DFT results

With TPSS, we obtain for SrRhO3 (P63/mmc, No. 194) (remark: doubtful) an optical extinction coefficient at a wavelength of 193 nm of 1.300.
With PBEsol, we obtain for Au2MgSiS3Se (Cm, No. 8) an optical extinction coefficient at a wavelength of 193 nm of 1.748.
With PBEsol, we obtain for RbAgC2N2 (R-3m, No. 166) an optical extinction coefficient at a wavelength of 193 nm of 0.653.
With PBEsol, we obtain for gold (Fm-3m, No. 225) an optical extinction coefficient at a wavelength of 193 nm of 1.383.
With PBEsol, we obtain for KSrAs (P4/nmm, No. 129) an optical extinction coefficient at a wavelength of 193 nm of 0.910.
With r²SCAN+rVV10, we obtain for Ta8SeS3 (I4mm) (at 12 GPa) an optical extinction coefficient at a wavelength of 193 nm of 2.491.
With r²SCAN, we obtain for cubic potassium niobium oxide (remark: doubtful: two programs disagree under PBEsol) an optical extinction coefficient at a wavelength of 193 nm of 0.272.
Calculations on Sr3PbTi2O9 (P-3m1, No. 164) with PBEsol yield an optical extinction coefficient at a wavelength of 193 nm of 1.058.